{"compound": "zinc blende AlAs", "space_group": "F4̄3m, No. 216", "system": "complex formed by a tellurium-on-arsenic substitution and an aluminum vacancy, in its lowest form at each charge", "method": "HSE06", "remark": "it may have changed its form; not checked against measurements", "formation energy shift for q = -1 at EF = EV under -2% in-plane biaxial strain on (001), energetically preferred orientation [meV]": -166}